Calculated properties

Compound; Space group; Case; Functional; Remark; Result
FeInTeO6; P321; -; r2SCAN+rVV10; -; bulk modulus 179 GPa
Cd3PtS4; P-43m; -; r2SCAN+rVV10; -; volume 23.8 Å³/atom
BaCaH4; P4/nmm; -; DFT-r2SCAN; -; formation energy -0.63 eV/atom
Ca4Ta2O9; P3c1; (11-20) surface plane; DFT-r2SCAN; a learned potential puts a cut that couldn't be used 0.18 J/m² lower; "semilocal ionisation energy 6.21 eV; semilocal electron affinity 1.69 eV"
InBrCl2; Fddd; (111) surface; HSE06, as a correction to r2SCAN+rVV10; -; "ionisation energy by HSE06 8.72 eV; electron affinity by HSE06 at the most stable face 4.57 eV"
YNiWO6; Pna21; -; r2SCAN+U; -; formation energy -2.39 eV/atom
NiPt2S6; P-31m; -; DFT-HSE06; -; calculated band gap 0.55 eV
ZrGa2Al; P-3m1; -; DFT-r2SCAN; -; "shear modulus 45 GPa; Young's modulus 119 GPa"
ScMnP; Cmcm; -; DFT-r2SCAN; -; magnetic moment 0.00 μB/atom
LiMgMnIn13GaAs16; P1; -; r2SCAN+rVV10; -; formation energy -0.37 eV/atom
MgTe6O13; R-3; -; DD-r2SCANH with spin-orbit coupling; -; excess of the least direct gap over the band gap by DD-r2SCANH 0.08 eV
Ba3Sr6Mg6Cu6As4P8; C2/m; -; DFT-HSE06; -; calculated band gap 1.11 eV
BaCuSi; P63/mmc; (10-13) surface plane, another termination; DFT-r2SCAN; -; surface energy 0.81 J/m2
Sr3B2N4; Fd-3m; -; DFT-r2SCAN; -; bulk modulus 72 GPa
TaPt5Al; P4/mmm; (113) surface plane; DFT-r2SCAN; -; work function 5.01 eV
BaMg3Al2Ge2O10Cl2; C2; -; DFT-r2SCAN; -; "density 3.96 g/cm³; energy above competing phases 26 meV/atom; cohesive energy 5.39 eV/atom"
Sr3AlSb2P; Cmce; -; r2SCAN+rVV10; -; "shear modulus 22 GPa; Young's modulus 55 GPa"
SrDy3Si4; P21/m; -; DFT-r2SCAN; -; volume 22.8 Å³/atom
Na3ErI6; C2; -; derived from HSE06, and from the study of self-trapping (r2SCAN+rVV10, with the carrier's self-interaction removed), with any spin-orbit correction; 4f levels left out; calculated band gap, with any spin-orbit shift, less the depth of the self-trapped hole's level 2.47 eV
CaY4O4TeF4; P4/mmm; -; DFT-r2SCAN; -; magnetic moment 0.00 μB/atom
KAu2Sn2; I4/mmm; -; r2SCAN+rVV10; -; magnetic moment 0.00 μB/atom
GdFeO3-type NaPaO3; -; -; DFT-HSE06; -; calculated least direct gap 5.08 eV
Bi8S3; R-3m; neutral vacant Bi site; r2SCAN+rVV10; -; change of the net moment by a vacancy 0.00 μB
ScTiAsP; P4/nmm; -; r2SCAN+rVV10; -; bulk modulus 116 GPa
TbFeB4; Pbam; -; DFT-r2SCAN; -; formation energy -0.59 eV/atom
Cs2ZrSnTe4; Pbcm; -; DFT-r2SCAN; -; electronic permittivity by r2SCAN 9.83
Cs4TaIn5P8; I222; -; r2SCAN+rVV10; -; formation energy -0.52 eV/atom
BeB12H12; P42/m; -; DFT-r2SCAN; -; formation energy -0.17 eV/atom
CaMg2P2; P-3m1; -; HSE06 with spin-orbit coupling where it matters, at 300 K; -; density-of-states mass of the holes in HSE06 0.61 mₑ
KSr5Ni8Zn4Ge7As5; P4mm; (001) surface plane, slab: large; DFT-r2SCAN; -; "adsorption energy of H by r2SCAN -0.30 eV; adsorption energy of CO by r2SCAN -0.36 eV; adsorption energy of H less that of CO by r2SCAN 0.06 eV"
Li3V4B10F2; R-3m; -; DFT-PBEsol; -; magnetic moment 0.00 μB/atom
NiCuSb2; Pmma; (011) surface plane, spin-paired calculation; DFT-r2SCAN; -; surface energy 0.65 J/m2